Calculated properties

## α-cristobalite SiO2(101) with 4.9 single silanols per nm², band of the symmetric C-H stretch of CH3 bonded to Al (4 modes per cell) at the reacting site after the step O-SiMe3* + Al2Me6 → O-Al2Me5* + SiMe4 (earlier: SiMe3(NMe2) binds at O-H and loses NMe2 as HNMe2), 1.6 nm² cell
r²SCAN+rVV10 results
remark: such values missed their lab check in r2SCAN+rVV10; the product may have lower forms
harmonic frequency ω of the band's lowest-frequency mode: 2979 cm-1
ω_harm (highest mode of the band): 2995 cm-1

## amorphous InGaZnO₄ (a-InGaZnO₄), O atom (bonded to 3 Ga; 2.90 Å from the defect) at interstitial H (charge -1; as H on metal; nearest metals Ga at 1.7 Å, Zn at 1.7 Å, Zn at 2.7 Å, Ga at 3.3 Å and Ga at 3.3 Å)
r²SCAN results
remark: such values missed their lab check; a learned potential made the glass; usually not the lowest form at this charge; includes a lasting rearrangement of the glass
¹⁷O quadrupole coupling C_Q (eQV_zz/h): 3.66 MHz
EFG tensor asymmetry: 0.36

## T-phase (P42/nmc) HfO₂ (001) film with 2 layers of metal ions and vacuum on both sides, Miller indices referred to a 3.6 × 3.6 × 5.2 Å cell, 2 H₂O adsorbed per 25 Å² surface cell on each side
r²SCAN+rVV10 results
remark: the same calculation in HSE06 missed its lab check; it may have no barrier to the lower form; sensitive to the arrangement of H; only metastable; the k-mesh can miss a band edge
bulk-referenced ionization potential on the side with the higher vacuum level: 5.88 eV
IE from the bulk valence band edge (lower-E_vac face): 5.39 eV

## (OH + H)/Ge(100)-(2×1) (one pair per dimer, all OH on one side of the row), Zr atom (in C9H17N2Zr; bonded to 2 N and 5 C, and to O of the surface) of the adsorbed product of the step O-H* + ZrCp(NMe2)3 → O-Zr(C5H5)(NMe2)2* + HNMe2, adsorption density 0.78 nm⁻²
PBEsol ΔSCF on r²SCAN+rVV10 geometries results
remark: its lab check passed, but had no case like this; its calibration, in a metal, may not carry over; the product may have lower forms; less sure for a transition metal in a compound
Zr 3d5/2 core ionization energy (relative to the vacuum level of the surface with no adsorbate, calibrated using one experimental peak): 184.90 eV

## As dangling bond (backed by two Ga and one In) with added OH near the interface of Al2O3 on In0.5Ga0.5As(110), interface 2: lower (110) face of In₀.₅Ga₀.₅As abutting Al₂O₃, 1.0 Å into In₀.₅Ga₀.₅As
HSE06 results
remark: one site in one model; the site was built around H, so may be tight; a lower structure may be missing; the passivant also bonds to other atoms; not checked against measurements
passivation reaction energy (negative = exothermic) with O₂ and H₂ molecules as reservoirs, EF at mid-gap of In₀.₅Ga₀.₅As: -1.71 eV
passivation energy E_pass (H₂O in, 1/2 H₂ out, negative = exothermic) at midgap Fermi level of In₀.₅Ga₀.₅As: 0.91 eV

## Si-O bond-breaking step in wet etching of SiO₂ (modeled by the Si(OH)₂F-OSiH₃ cluster) by liquid water, alternative associative route rather than the lowest found, in neat water with 4 additional explicit waters
PBE0-D3(BJ)/SMD//B3LYP-D4 results
remark: this method missed its lab check
overall free-energy barrier ΔG‡ (25 °C, largest climb from the reactants or any earlier minimum): 60.4 kJ/mol

## amorphous Ga-Zn oxide (Ga:Zn = 1:1), O atom (bonded to 3 Ga; 2.56 Å from the defect) at interstitial H (charge -1; as H on metal; nearest metals Zn at 1.7 Å, Ga at 1.8 Å, Zn at 2.6 Å, Ga at 2.7 Å and Zn at 2.7 Å)
r²SCAN results
remark: such values missed their lab check; a learned potential made the glass; usually not the lowest form at this charge
¹⁷O quadrupole coupling C_Q (eQV_zz/h): 5.23 MHz
EFG tensor asymmetry: 0.30

## non-crystalline GeS₂, reaction Ge-S + HBr → Ge-Br + H-S of one molecule with one Ge-S bond, 3-bond average, typical sites
rev-vdW-DF2 on r²SCAN+rVV10 geometries results
remark: barely checked against measurements; a learned potential made the glass; probably about 0.2 eV too low, to judge by coupled cluster on molecules
reaction barrier measured from the free molecule and the empty glass: 0.69 eV
ETS − E(lowest state of the molecule beside the bond): 0.80 eV

## Si(001)–HfO₂ interface, O atom (bonded to 2 Si at 1.64 to 1.74 Å with an angle of 148°; 1.7 Å from the defect's centre; 0.2 Å into the amorphous HfO2 from the interface) at a Si dangling bond (backed by two Si and one O) (charge -1; 0.1 Å into the Si from the interface) in a stack
HSE06 ΔSCF results
remark: atoms' shifts narrowly missed their lab check; one small model of the interface
O 1s chemical shift relative to the same atom in the absence of the defect: -0.91 eV

## zinc-blende AsGa [F-43m, #216], Si_Ga–V_As center, charge +1, spin 1/2, about Cs symmetry, nucleus: As with 4 Ga at 2.44 to 2.50 Å, 6.13 Å from the atom with the most spin, mean of 2 alike
DD-PBE0 on HSE06 geometries results
remark: this charge is never the stable one
⁷⁵As nuclear quadrupole coupling constant: 28.2 MHz
Voronoi spin population of the atom: 0.031 electrons

## dissociation of adsorbed AlH(CH₃)₂I into adsorbed AlH(CH₃)I and CH₃ on the (101) surface of θ-CuAl₂, Al/Cu-terminated
r²SCAN+rVV10//rev-vdW-DF2 results
remark: this method puts whole depositions too far uphill; a bond is so stretched that an adsorbate may be little more than its pieces
ΔE_rxn (species adsorbed separately): 0.03 eV

## V,N-codoped polar orthorhombic ZrO₂ (Pca2₁) with V on 3.12% of cation sites and N on 1.56% of anion sites, cell and ions relaxed to zero stress, single Zr₃₁VO₆₃N SQS cell, single-domain state, 1 along the long axis, 3 along P measured from the fluorite phase
r²SCAN+rVV10 results
remark: not checked against measurements
piezoelectric tensor component e31: -2.09 C m⁻²
piezoelectric tensor component e32: -2.12 C m⁻²
piezoelectric tensor component e15: -0.34 C m⁻²
piezoelectric tensor component e24: 0.72 C m⁻²

## polar orthorhombic (Pca21) HfO2 with N on 1.56% of the anion sites and H on 1.56% of the anion sites, stress-free, Hf32O62NH cell, single domain, axis 1 the long one and 3 along the polarization as counted from fluorite
r²SCAN+rVV10 results
remark: not checked against measurements
piezoelectric charge coefficient (d33): -1.6 pm/V
piezoelectric charge coefficient (d31): -2.4 pm/V
piezoelectric charge coefficient (d32): -2.0 pm/V
piezoelectric charge coefficient (d15): -2.2 pm/V
piezoelectric charge coefficient (d24): 6.2 pm/V
substrate-clamped piezoelectric response d33,f along c: -2.94 pm/V

## bixbyite In₂O₃, Ga_In–N_O center, q = +1, 6-fold coordinated In site, host In–O bond lengths 2.13–2.23 Å
r²SCAN results
Bader charge on a single O atom at 3.6 Å from the defect centre: -1.28 e
In Bader charge (mean of 3 atoms, 3.7 Å from defect centre): 1.93 e
O Bader charge (mean of 2 atoms, 3.8 Å from defect centre): -1.28 e
Bader charge on a single O atom at 3.9 Å from the defect centre: -1.28 e
Bader charge on a single In atom at 4.0 Å from the defect centre: 1.93 e
Bader charge on a single O atom at 4.3 Å from the defect centre: -1.28 e

## gas-phase oxygen atom transfer (OAT) reaction of Ru(CH₂CHCHCH₂)(CO)₂ with N₂O forming RuO(CH₂CHCHCH₂)(CO)₂ and N₂
r²SCAN-D4//ωB97X-D3(BJ) results
remark: the same calculation in ωB97M-V missed its lab check on transition metals' reaction enthalpies
reaction enthalpy ΔHr (298 K): -101.5 kJ/mol

## HfZrO4 [Pc], Al on Hf's site next to N on O's site, polar orthorhombic phase, Hf and Zr in alternate (001) planes, charge +3, at a 3-fold site of O, C1 symmetry, atom: the defect's Al, with 4 O, 1 N, 1 Hf and 1 Zr as neighbours
r²SCAN results
largest principal self-force constant with all other atoms frozen: 31.6 eV/Å²
intermediate principal value of the onsite force-constant tensor Φii (all other atoms clamped): 22.0 eV/Å²
smallest eigenvalue of the on-site force-constant matrix with all other atoms held fixed: 14.1 eV/Å²

## ligand swap between (cod)Ru(CH₂CHCH₂)₂ and SiH₂Cl₂ in the gas phase, forming (cod)Ru(CH₂CHCH₂)Cl + SiH₂ClCH₂CHCH₂, cod: 1,5-cyclooctadiene
ωB97M-V//ωB97X-D3(BJ) results
Eckart tunneling correction factor for the highest transition state at 100 °C: 1.1
Eckart tunneling correction factor for the highest transition state at 200 °C: 1
Eckart tunneling correction factor for the highest transition state at 300 °C: 1
Eckart tunneling correction factor for the highest transition state at 400 °C: 1

## reaction Co(CH3CH(CH2)NC(CH3)NCH(CH3)CH3)* → Co* + CH3CH(CH2)NC(CH3)NCH(CH3)CH3* on Co/Si-terminated CoSi(100) precovered with 15.4 Si per nm², 1.56 nm² of surface per periodic cell
harmonic transition-state theory on r²SCAN+rVV10//rev-vdW-DF2 results
remark: the same calculation in rev-vdW-DF2 missed its lab check on clean surfaces' barriers; the surface itself rearranges; the layer rearranges into a higher form than its reference, and a lower one may exist; the layer is metastable; the slab's lower magnetic state isn't used
lg(k_fwd/s⁻¹) at 200 °C: 0.4
lg(k_fwd/s⁻¹) at 300 °C: 2.6
lg(k_fwd/s⁻¹) at 400 °C: 4.1

## bond-breaking step H₂O₂* → OOH* + hydrogen adatom on molybdenum (110) with a preadsorbed (CH₃)₃CN density of 2.9 nm⁻², 1.75 nm² of surface per periodic cell
optB88-vdW//rev-vdW-DF2 results
remark: the same calculation in rev-vdW-DF2 missed its lab check on clean surfaces' barriers; only an estimate, as no saddle converged; a reactant or product has no intact minimum; the clean surface's cell may differ in width; the clean surface's value is doubtful
difference in gas-referenced transition-state energy between the covered and clean surfaces (covered − clean): -0.22 eV

## SiO₂ on 4H-SiC(0001) and (000-1), Si atom (bonded to 3 C at 1.77 to 1.80 Å; 2.9 Å from the defect's centre; 1.3 Å into the 4H-SiC from the interface at the Si face (0001) of 4H-SiC) at interstitial H (charge +1; 1.1 Å into the amorphous SiO2 from the interface at the Si face (0001) of 4H-SiC) in a stack
HSE06 ΔSCF results
remark: atoms' shifts narrowly missed their lab check; one small model of the interface; the frozen core made Si's shifts 12% too large in test molecules
Si 2p chemical shift relative to the same atom in the absence of the defect: 1.16 eV

## N dangling bond (backed by two Si) with added H near the interface of SiO2 on Si3N4 (model 2), 1.6 Å from interface 2 on the amorphous Si₃N₄ side
r²SCAN results
remark: one site in one model; one charge is only metastable; the glass itself may hold the carrier; a lower structure may be missing; the carrier is trapped on other atoms nearby; the same calculation in HSE06 missed its lab check
thermodynamic charge-state transition energy (+1/0) measured from the valence band top of amorphous Si₃N₄: -0.46 eV

## (11-20) face of 4H-SiC, initially bare, after uptake of 3.7 H per square nanometre, simulation cell with a 1.07 nm² cross-section parallel to the surface
r²SCAN+rVV10 results
remark: from a provisional projection
initial-state average ICOHP of the back bonds to Si left unbroken, for surface C that gains 1 added H neighbors: -8.53 eV
post-modification mean ICOHP of surviving back bonds to Si at surface C bonded to 1 added H: -7.19 eV

## sapphire (Al₂O₃), La_Al–Mg_Al center, charge 0, spin 1/2, about C1 symmetry, nucleus: Al with 6 O at 1.85 to 1.97 Å, 1.86 Å from the atom with the most spin
DD-PBE0 on HSE06 geometries results
²⁷Al quadrupolar coupling constant: 2.20 MHz
Voronoi spin population of the atom: -0.005 electrons

## the reaction CH3CH2OH* → CH2CH2OH* + H* on Rh(111) precovered with 1.9 (EtCp) per nm², 1.57 nm² cell
harmonic transition-state theory on RPBE//rev-vdW-DF2 results
remark: any barrier to entering the layer is left out
log10 of the probability of reaction per impinging gas molecule at 300 °C, provided the layer does not block it: -11.5